First-principles data

compound, symmetry, system, method, remark, result
tetragonal Sr₂PdH₄, "I4/mmm, #139", -, evGW0@r2SCAN, -, calculated smallest direct gap 1.730 eV
tetragonal Ti₂Ni₂Au, "P4/mbm, #127", -, SevenNet-l3i5 (machine-learned potential), -, shear modulus (Hill average) 46.12 GPa; Young's modulus (Hill average) 126.5 GPa; elastic constant C11 231.0 GPa; elastic constant C12 145.0 GPa; elastic constant C13 135.2 GPa; elastic constant C33 190.6 GPa
tetragonal Ag₅SbO₄S, "P4/nmm, #129", -, GGA-PBEsol, -, density of states within about 0.4 eV of the Fermi level 0.141 states/eV per atom
CsRbK2Sr4Bi4, I4mm, +0.8% biaxial strain in the (001) plane, GGA-PBEsol, -, mean electron effective mass 0.16 m_e
InSe, I4/mmm, -, r²SCAN, -, volume 25.1 Å³/atom
orthorhombic PdNi₂B, "Cmcm, #63", (001)-plane biaxial strain: +0.5%, r²SCAN, -, lattice constant a 2.980 Å; lattice constant b 8.361 Å; lattice constant c 6.624 Å; density 9.441 g/cm³; mean distance to the nearest neighbour 2.097 Å; shortest distance from Pd to its first shell of neighbours 2.277 Å
CuV2O6, P-1, +2% uniaxial strain along [001], MACE-MPA-0+D3(BJ) (machine-learned potential), -, "energy relative to the unstrained cell 0.834 meV/atom; uniaxial stress, positive in tension 1.048 GPa"
tetragonal Rh₈Cu, "I4/mmm, #139", keeping the Co₈Cu lattice, HSE, doubtful: it relaxed to a cell whose proportions differ from the given one's by over 8%, density of states within about 0.2 eV of the Fermi level 1.023 states/eV per atom
trigonal Zr₂TiS₂Se₄, "P3m1, #156", -, MS-PBEl, doubtful: it includes the strain energy of another functional's geometry, formation energy -1.32 eV/atom
rhombohedral SbGaS₃, "R3m, #160", -, N12, -, mean electron effective mass 0.45 m_e
WHf2SSe5, Cm, -, r2SCAN+D3(BJ), -, calculated band gap 0.00 eV
monoclinic HfSnS₄, "C2/m, #12", "(100)-plane biaxial strain: +3%, cell clamped out of plane", r2SCAN+D3(BJ), -, "energy relative to the unstrained cell 19.57 meV/atom; mean in-plane stress, positive in tension 4.404 GPa"
Y3Co3Sn, Cmcm, -, r²SCAN, -, density of states within about 0.4 eV of the Fermi level 0.855 states/eV per atom; spin polarisation near the Fermi level -33.37 %; largest spin moment on one atom 1.417 μB
Nb, Im-3m, -2% uniaxial strain along [001], LAK, -, "density of states within about 0.2 eV of the Fermi level 1.521 states/eV per atom; mean Fermi velocity 5.483 10⁵ m/s; energy relative to the unstrained cell 3.836 meV/atom; uniaxial stress, positive in tension -2.908 GPa"
tetragonal CaLaCo₄As₄, "P4/mmm, #123", -, GGA-PBEsol, -, density of states within about 0.2 eV of the Fermi level 0.613 states/eV per atom; spin polarisation near the Fermi level 12.40 %; shear modulus (Hill average) 50.26 GPa; Young's modulus (Hill average) 130.2 GPa; elastic constant C11 206.5 GPa; elastic constant C12 50.78 GPa
FePtSi, P63/mmc, on the lattice of FeNiSi, mBEEF, -, net magnetic moment 0.72 μB/atom